formula, space group, case, functional, remark, formation energy [eV/atom]
In2Ga4Te3S3, Cm, "sheet, 1 layer", HSE06+D3(BJ), doubtful: it includes the strain energy of another functional's geometry, -0.43
Ga₂IrPdSr, P4/nmm, -, PET-OMat-S (machine-learned potential), -, -0.65
ErCo2Si2, I4/mmm, -, MACE-MPA-0 (machine-learned potential), -, -0.84
Ga₂MgSSeTe₂, P1, -, r2SCAN, -, -0.78
AgAuO₂, P2₁/m, -, BEEF-vdW, doubtful: it includes the strain energy of another functional's geometry, -0.04
Co4Pt4Ni5Rh, Pm, -, PBEsol, -, 0.04
Zn3Ru2OsF18, P3, -, SevenNet-0 (machine-learned potential), -, -1.84
Br₂Ca₃ClP, P4/mmm, -, PBEsol+D3(BJ), -, -2.13
InSbSeTe₂, R3̄m, "ultrathin sheet, 1L nanosheet", rev-vdW-DF2, -, -0.18
Ni₃V, Pmmn, -, r2SCAN, -, -0.22
Li3Ag4Au4, Cm, -, r2SCAN, -, -0.30
As₂NbSe₂Ta, C2/c, -, HSE06, -, -0.69
Mo4Pd5Pt3, C2, -, r2SCAN, -, -0.22
As₂La₃S, P3̄m1, -, r2SCAN, -, -2.07
CoPd₃V₁₂, Fm3̄, -, MACE-MPA-0 (machine-learned potential), -, -0.14
C₂NZr₆, P4₂/mnm, -, PET-OMAD-S (machine-learned potential), -, -0.93
Cu₂La₂O₅, C2/m, -, SevenNet-0 (machine-learned potential), -, -2.19
Au₁₂Nb₂NiZn, I4/mmm, -, MS-B86bl, doubtful: it includes the strain energy of another functional's geometry, 0.03
Co₄MoNb, P3̄m1, -, HSE06, doubtful: it includes the strain energy of another functional's geometry, 0.09
CoCuTi₂, P4mm, -, r2SCAN+rVV10, doubtful: it includes the strain energy of another functional's geometry, -0.12
Co₃Ge₄NbNiW₃, Pm, -, PBEsol, -, -0.20
Ca₄Ga₂N, I4₁/amd, -, PBEsol, -, -0.64
La2AlGa, Cmcm, -, r2SCAN+SOC, -, -0.59
Co₂GeZn, P4/mmm, -, MACE-MPA-0 (machine-learned potential), -, -0.12
Zr4Mo4SiGe3, Pm, -, MACE-MPA-0 (machine-learned potential), -, -0.64
Bi₃O₂S₄Sb, Cm, -, PBEsol, -, -0.67
Cr₂S₄Zr, C2/m, -, BEEF-vdW, doubtful: it includes the strain energy of another functional's geometry, -0.99
AgCu₃Ge₈Hf₄, I4̄2m, -, PBEsol, -, -0.44
AgLuSn, P6₃mc, -, SOGGA, doubtful: it includes the strain energy of another functional's geometry, -0.58
Na5RuO4, C2/m, -, SCAN+rVV10, doubtful: it includes the strain energy of another functional's geometry, -1.50
perovskite calcium iridate, -, -, SevenNet-l3i5 (machine-learned potential), -, -1.64
GeNi₄Si₃, Cmc2₁, -, r2SCAN+rVV10, -, -0.42